DFT-r2SCAN run on Ni14VSi (space group P4/mmm, #123), point defect Vac_Ni (q = 0) (site 2 of 5), relative to the pure elements, supercell of 32 atoms (remark: doubtful) finished: formation energy = 1.15 eV